{"compound": "SrSiO3", "space_group": "Pna21, No. 33", "method": "HSE06", "calculated largest energy gap near the Fermi level [eV]": 6.039, "calculated gap between the highest occupied and lowest unoccupied levels [eV]": 6.039}
{"compound": "CuIrGeS4", "space_group": "Imma, No. 74", "system": "neutral Ge vacancy (V_Ge), 28-atom supercell", "method": "HSE06", "calculated largest energy gap near the Fermi level [eV]": 0.347, "calculated gap between the highest occupied and lowest unoccupied levels [eV]": 0.000}
{"compound": "reidite (ZrSiO4)", "space_group": "I41/a, No. 88", "system": "Br on the O site (Br_O), 1 out of 16", "method": "r2SCAN", "calculated largest energy gap near the Fermi level [eV]": 3.511, "calculated gap between the highest occupied and lowest unoccupied levels [eV]": 0.165, "experiment": "undoped ZrSiO4 (amorphous): band gap = 6.0 eV"}
{"compound": "ordered Cd0.5Zn0.5I2", "space_group": "P-4m2, No. 115", "method": "r²SCAN+D3(BJ)", "calculated largest energy gap near the Fermi level [eV]": 2.725, "calculated gap between the highest occupied and lowest unoccupied levels [eV]": 2.725}